crystal; symmetry; system; functional; remark; surface energy [J/m2]
rhombohedral Mg5Bi; R32; (10-10) face, 6.4 Å slab; HSE03; doubtful: it includes the strain energy of another functional's geometry; 0.5
orthorhombic ZnGaNO; Pmc21; (010) face, 16.7 Å slab; LDA; doubtful: it includes the strain energy of another functional's geometry; 1.6